compound & space group & functional & remark & Sn3PbSe4–Sn3PbS4 mixing energy (Pm-3m endmembers as reference) [meV atom⁻¹] \\
\hline
tetragonal PbSSe3Sn3 & P4/mmm & DFT (PBEsol) & doubtful: the cell and its end members may not have kept one structure & 8.149 \\
Sn3PbSe2S2 & P4/mmm & r2SCAN+SOC & doubtful: the cell and its end members may not have kept one structure & 16.96 \\